vdW-DF gives SrGa3Al (I4mm) a calculated band gap of 0.00 eV.
r2SCAN gives Pd₂AuSn intermetallic (Fm-3m, #225) a calculated band gap of 0.00 eV.
rVV10 predicts that CdI2-type SiS2 (P-3m1) has a calculated band gap of 1.31 eV.
PBEsol predicts that the francium cadmium arsenide FrCdAs (P-6m2, #187) has a calculated band gap of 0.00 eV.
HSE12s predicts that AgAuIn₄ intermetallic (P-3m1, #164) (superlattice period 4 + 4) has a calculated band gap of 0.00 eV.
GLLB-SC predicts that TiGeO₄ (P2₁, #4) (superlattice period 2 + 2) has a calculated band gap of 6.61 eV.
PBEsol predicts that La₂Y₂Mg₂AlGa (P4mm, #99) (superlattice period 1 + 1) has a calculated band gap of 0.00 eV.
v2-sregTM predicts that Zn2SeS (P4/nmm) (2 + 2 superlattice) has a calculated band gap of 0.00 eV.
HSE06 gives the strontium magnesium bismuth antimonide Sr₂Mg₂BiSb (I4mm, #107) (superlattice period 1 + 1) a calculated band gap of 0.00 eV.
HSE06 gives the manganese vanadium iron silicide MnVFeSi (F-43m, #216) (superlattice period 1 + 1) (remark: not the ground state; doubtful) a calculated band gap of 0.00 eV.
r2SCAN gives the chromium tungsten manganese oxide CrWMn₂O₈ (C2/m, #12) (superlattice period 2 + 2) a calculated band gap of 0.36 eV.
HSE06 predicts that La₂Lu₂Ge₂O (I4/mmm, #139) has a calculated band gap of 0.00 eV.
r2SCAN predicts that VRuCoPt intermetallic (Pmmm, #47) has a calculated band gap of 0.00 eV.
HSE06 predicts that Sr₂Ag₂Bi₂Se₃S₃ (P-1, #2) (superlattice period 2 + 2) has a calculated band gap of 1.69 eV.
HSE06 gives KRbInCuCl6 (R-3m) (2 + 2 superlattice) a calculated band gap of 1.22 eV.
SOGGA11 gives Pd₄Ag₂ZnHg intermetallic (Pmma, #51) (superlattice period 2 + 2) a calculated band gap of 0.00 eV.
DD-RSH-CAM predicts that the calcium magnesium selenide CaMg₂Se₃ (P-3m1, #164) has a calculated band gap of 3.49 eV.
r2SCAN-L gives the barium calcium mercury germanide BaCaHg₂Ge₂ (P-6m2, #187) (superlattice period 2 + 2) a calculated band gap of 0.00 eV.
PBEsol gives Y₄CdPdAg₂ intermetallic (P4/mmm, #123) (superlattice period 1 + 1) a calculated band gap of 0.00 eV.
HSE06 predicts that the magnesium zinc tin antimonide MgZnSn₂Sb₄ (P222₁, #17) (superlattice period 2 + 2) has a calculated band gap of 0.67 eV.
WC predicts that PtAuAl (Cmmm) (1 + 1 superlattice) has a calculated band gap of 0.00 eV.
HSE06 gives SrO (P63/mmc) a calculated band gap of 4.54 eV. Measurements on SrO (Fm-3m) find a band gap of 5.8 eV.
vdW-DF3-opt2 predicts that Hg₅ZnS₂Te₄ (P3m1, #156) has a calculated band gap of 0.00 eV.
HSE06 gives AsTeS₂ (P1, #1) a calculated band gap of 1.42 eV.